First-principles data

Task: estimate the HSE06 result for TlGa2VSe6 in P1.
Answer: computed band gap 1.45 eV

Task: estimate the r2SCAN+rVV10 result for CsHgSiTe3 in P-1.
Answer: computed band gap 1.42 eV

Q: What does HSE06 give for NbO2I in Pnma?
A: The computed band gap is 1.67 eV.

Q: What does HSE06 give for GeSbAsO6 in P312?
A: The computed band gap is 3.15 eV.

Task: estimate the r2SCAN+rVV10 result for zinc hydroxide fluoride (Zn(OH)F) in Pnma.
Answer: computed band gap 3.37 eV
As measured, Zn(OH)F (Pna21) has an optical gap of 3.25 eV (298 K, indirect transition assumed in Tauc analysis, UV-Vis Tauc plot).

Q: What does r²SCAN give for c-boron nitride?
A: The computed band gap is 5.00 eV.
As measured, it has a band gap of 6.0 eV (cubic (zincblende), indirect).

Task: estimate the HSE06 result for rubidium bromate (RbBrO3) in R3m.
Answer: computed band gap 5.40 eV

Q: What does r²SCAN give for trilithium hexafluorogallate (Li3GaF6) in R3?
A: The computed band gap is 7.85 eV.